At the r2SCAN+rVV10 level, Mo₂N (001) [I4₁/amd] grown on ZnSe (110) [F4̄3m] shows a shortest distance across of 2.09 Å and an interface dipole of -1.03 eV.
According to r2SCAN+rVV10, Co₂MnSi (111) [Fm3̄m] grown on GaGeTe (0001) [R3̄m] has a shortest distance across of 2.60 Å and an interface dipole of 0.0895 eV.